Formula  Symmetry  System  Theory  Hydrogen adsorption energy calculated with the r²SCAN functional [eV]  Nitrogen adsorption energy calculated with the r²SCAN functional [eV]  r2SCAN adsorption energy of H relative to that of N [eV]
Ge3 V4 Zn1  I4/mcm  (101)-oriented surface  DFT (r2SCAN)  -0.65  -1.49  0.83